formula; symmetry; functional; mixing energy relative to SnS2 and SnSe2 in the Fd-3m structure [meV atom⁻¹]
ordered SnSe1.75S0.25; R3m, no. 160; rev-vdW-DF2; 2.408